First-principles data

With harmonic transition-state theory on rev-vdW-DF2, we obtain for the dissociation of SiHI3* into SiI3* and H* on the Si-terminated HfSi(210) surface (lattice parameters b < c < a) (remark: this method missed its lab check on barriers; it probably has a faster way to split; only an estimate, as no saddle converged; further bonds break past the saddle) a base-10 logarithm of the reactive sticking coefficient at 300 °C of 0.0.
Calculations on a surface O atom (bonded to 4 Zn; 1.7 Å below the adsorbate-free surface's top heavy atom) beside reacted HBr (split into Br (on Zn) and H (on O)) on wurtzite ZnO(10-10) face after fluorination to 11.9 F atoms per nm² (surface concentration Γ = 0.75 nm⁻²) with r²SCAN+rVV10 (remark: the surface is metastable, as it has a lower form; other products may be lower) yield a minimum bond distance r_min(O–Zn) of 1.90 Å and a longest O–Zn bond of 2.15 Å.